Simulation summary

Ta7Ni [I4/mmm] by EAM (force field) => volume 17.1 Å3/atom
Mn2FeRh2CoAl2 [P-4m2] by DFT-r2SCAN (remark: doubtful) => volume 13.1 Å3/atom
SnIn4Te7 [P-3m1] by DFT (LDA) => volume 29.6 Å3/atom
GdAu6Si2 [P4/mmm] by SevenNet-l3i5 (machine-learned potential) => volume 18.7 Å3/atom